Calculated properties

Compound	Symmetry	System	Functional	Remark	Result
Ti8Co7Ir	I4/mmm	-	DFT (r2SCAN)	-	density of states N(E) averaged over approximately EF ± 0.4 eV 0.653 states/eV per atom; spin polarization near the Fermi level 65.30 %; largest on-site spin moment 1.492 Bohr magnetons; energy relative to the composition-weighted average of TiIr and TiCo in their P4/mmm forms -18.33 meV per atom
(001) InSeO3F surface	P-1	6.5 Å film	hybrid DFT (HSE06)	-	electron affinity 3.03 eV
(010) TeSe surface	P212121	9.9 Å film	TASK	doubtful	electron work function 4.79 eV
Ag2V3S6Te	P-62m	N dopant on a S site (4-fold site), 16.7% N	v2-sregTM	-	density of states N(E) averaged over approximately EF ± 0.4 eV 0.501 states/eV per atom
Cd4S3Se	Cm	-	evGW0@r2SCAN	-	median photon energy of the optical transitions 6.615 eV
(100) Ti6CN3 surface	P21/m	8.0 Å film	DFT (r2SCAN)	-	electron work function 3.26 eV
gamma-pentaniobium trisilicide	-	Co dopant on a Si site, 1 in 12	optB88-vdW	doubtful: it includes the strain energy of another functional's geometry	energy of substitution 1.21 eV
Ta2CN	P-3m1	P dopant on a N site, 1 in 8	DFT (r2SCAN)	-	energy of substitution 1.78 eV
PdNi5	P-3m1	(10-10) surface, 11.0 Å film	hybrid DFT (HSE06)	-	electron work function 4.36 eV
Ni2GaSi	P4/mmm	(110) surface, 3.9 Å film	hybrid DFT (HSE06)	doubtful: it includes the strain energy of another functional's geometry	surface energy 1.20 J m⁻²
(10-10) Hf6Sn2Ge surface	P-62m	6.5 Å film	DFT-PBEsol	-	electron work function 4.13 eV
(110) CdBiS2Cl surface	C2/m	11.3 Å film	PET-OMAD-S (machine-learned potential)	-	surface energy 0.33 J m⁻²
Ca5Ag2Al	Fmmm	neutral Al vacancy, 32-atom cell, from the pure elements	rev-vdW-DF2	doubtful: it includes the strain energy of another functional's geometry	ΔEf 1.19 eV
MgCd3Se2Te2	P3m1	Cl substituting for Se (site 1 of 4), 1 in 12	WC	doubtful: it includes the strain energy of another functional's geometry	energy of substitution 0.54 eV
PtAg3	-	(010) thin film, about 8 Å thick ({110} on the underlying cubic axes), with Au for the outermost Ag	HISS	-	computed E_gap 0.00 eV
Co2Ni3	R-3m	-	PET-OMat-S (machine-learned potential)	without LO-TO splitting	maximum zone-center phonon frequency (no LO-TO splitting) 285 cm⁻¹
TaNbPdS6	Cm	-	r2SCAN+D3(BJ)	-	compression modulus 48 GPa
Ga6In2As7Sb	Cm	-	DFT-PBEsol	-	heat of formation -0.23 eV per atom
PtSCl2	P-1	-	DD-RSH-CAM	-	computed E_gap 3.50 eV
double perovskite strontium aluminum tantalate	-	As dopant on an Al site, 1 in 4	DFT (r2SCAN)	-	cell parameter a 7.883 Å; average bond length at the dopant site (6 nearest neighbors) 2.065 Å; ΔV_atom/V_atom 3.437 %
(100) Ba2ScO4 surface	I4/mmm	6.2 Å film	hybrid DFT (HSE06)	-	electron work function 4.95 eV
NbFeNiGa	I-4m2	neutral Fe-on-Nb antisite, 32-atom cell	mBEEF	-	spin polarization near the Fermi level 9.09 %; largest on-site spin moment 2.728 Bohr magnetons
zinc silicate-II	-	Te dopant on a Zn site, 1 in 8	DFT-PBEsol	doubtful: the result may have an error that comes from the set-up or the analysis	average bond length at the dopant site (4 nearest neighbors) 2.312 Å
(11-20) K2MgCoH6 surface	P-3m1	5.7 Å film	DFT (r2SCAN)	-	surface energy 0.29 J m⁻²
(110) Tl5BiTe4 surface	C2/m	8.8 Å film	mTASK	-	ionisation energy 4.44 eV
Rb3BiF6	R3	neutral missing Rb atom (site 3 of 3), 30-atom cell	DD-RSH-CAM	-	computed E_LUMO − E_HOMO 4.727 eV; total magnetization of the cell 1 Bohr magnetons; largest on-site spin moment 0.220 Bohr magnetons
(110) post-perovskite NaCoF3 surface	-	8.5 Å film	hybrid DFT (HSE06)	-	average distance from each atom to its closest neighbor 2.024 Å; distance between the top and bottom atomic planes of the slab 7.815 Å; smallest interatomic separation 1.901 Å
Sr2Zn4Ga3Ge	C222	neutral missing Zn atom (site 2 of 3), 30-atom cell	mBEEF	-	density of states N(E) averaged over approximately EF ± 0.4 eV 0.385 states/eV per atom
PVS4	C2/m	-	HSE06+D3(BJ)	doubtful	computed E_gap 0.47 eV
Zr7CN6	C2/m	neutral missing Zr atom (site 3 of 4), 42-atom cell, from the pure elements	PET-MAD-S 1.6 (machine-learned potential)	-	ΔEf 2.81 eV
Li3CuCl4	R3m	-	MACE-MPA-0 (machine-learned potential)	without LO-TO splitting	maximum zone-center phonon frequency (no LO-TO splitting) 382 cm⁻¹
cesium tetrafluoroantimonate(III)	C2	(100) surface plane, 3.8 Å film	DFT (LDA)	-	ionisation energy 7.07 eV